DFT results

According to PET-OMat-S (machine-learned potential), KRbCd2Rh2Cl12 (#5) has a Hill shear modulus of 7.41 GPa, a VRH-averaged elastic modulus E of 19.45 GPa, a polycrystalline Poisson's ratio ν (Hill average) of 0.313, a longitudinal wave velocity of the polycrystalline aggregate of 3.000 km s⁻¹, a transverse elastic wave velocity in the polycrystal of 1.565 km s⁻¹ and an elastic-constant Debye temperature T_D of 167.9 K.
At the HSE level, CsIBr6 (#148) (remark: doubtful: two programs disagree under PBEsol) shows an optical constant n at 193 nm of 1.202 and an extinction coefficient at 193 nm of 0.000.
According to r²SCAN, Pb2Cd6Se4Te3S (#42) has a cell volume per atom of 33.2 Å^3/atom.
At the HLE17 level, m-ZrO2 (remark: doubtful) shows a reciprocal of the direction-averaged inverse hole effective mass of 2.471 m₀.
According to HSE06+D3, In2GaSe2S (#156) has a cell volume per atom of 27.3 Å^3/atom.
According to r²SCAN, CsScTe2 (#194) has a bulk modulus K of 32 GPa.
According to PET-MAD-S 1.6 (machine-learned potential), In2AlTe4 (#82) (remark: doubtful: it relaxed to a cell whose proportions differ from the given one's by over 8%) has a cell volume per atom of 35.7 Å^3/atom.
At the r²SCAN level, Hf6VSb2 (#189) (at a pressure of 6 GPa) shows a lattice constant a of 7.575 Å, a unit-cell parameter c of 3.638 Å, a density ρ of 12.54 g/cc, a mean NN distance of 2.786 Å, a shortest bond length from Hf to its first coordination sphere of 2.590 Å and a largest Hf–ligand distance in the first coordination shell of 3.638 Å.
At the PBEsol+DMFT level, RuCo4Cu3 (#47) shows a calculated E_g of 0.00 eV.
At the RPA@r2SCAN level, anatase TiO2 (I41/amd) shows a ΔH_f of -3.19 eV atom⁻¹. In the lab, it shows a formation enthalpy of -938.7 kJ/mol (anatase, 298.15 K).
At the r²SCAN level, Ag2CdSiS4 (#121) shows a lowest zone-center optical phonon frequency (negative if imaginary) of 35.62 cm⁻¹.
At the MACE-MPA-0 (machine-learned potential) level, Hf4Fe3Ir (#123) shows a bulk modulus K of 149 GPa.
According to MACE-MPA-0 (machine-learned potential), CrNbN2 (#8) has a bulk modulus K of 255 GPa.
At the DFT-LDA level, TiMo5Al2 (P-4m2) shows a near-Fermi-level density of states (DOS, window half-width ≈ 0.2 eV) of 0.563 states/eV per atom.
At the HSE06+D3 level, AgAuCl4 (#12) (+4.5% strain along the [001] axis, no transverse cell relaxation) shows a calculated E_g of 2.00 eV.
At the r2SCAN+rVV10 level, Mn4Ni5 (I4/mmm) (remark: not the ground state) shows a cell volume per atom of 12.0 Å^3/atom.
According to BEEF-vdW, Hf3Mn2Co2 (#12) has a near-Fermi-level density of states (DOS, window half-width ≈ 0.2 eV) of 0.942 states/eV per atom, a spin polarization around the Fermi energy of -11.88 % and a largest atomic spin magnetic moment of 3.224 Bohr magnetons.
At the SevenNet-l3i5 (machine-learned potential) level, Sc7BiO4Te8 (#107) (remark: without LO-TO splitting) shows a highest phonon wavenumber at q = 0 (without LO–TO splitting) of 549 cm⁻¹.
At the r²SCAN level, HfCdGa2 (P4/mmm) (on the lattice of HfZnGa2) shows an elastic-constant Debye temperature T_D of 351.3 K.
At the r²SCAN level, MoCoNi2Si5 (#44) shows a lattice constant a of 3.789 Å, a b-axis lattice constant of 3.791 Å, a unit-cell parameter c of 16.67 Å, a density ρ of 5.723 g/cc and a mean NN distance of 2.314 Å.
At the GGA-PBEsol level, MnPd2In (Fm-3m) (+3% biaxial strain in the (001) plane) shows a net magnetic moment μ of 1.05 μB per atom.
According to r2SCAN+D3(BJ), H6SeSBr2 (#160) (under biaxial strain of +1% in the (0001) plane) (remark: doubtful: it relaxed to a cell whose proportions differ from the given one's by over 8%) has a cell volume per atom of 15.6 Å^3/atom.
At the r²SCAN level, Pb3ZnSe4 (#166) shows a conduction-band effective mass of 0.22 m₀.
At the PET-OMat-S (machine-learned potential) level, Cu2CdSiTe4 (#40) shows a cell volume per atom of 28.8 Å^3/atom.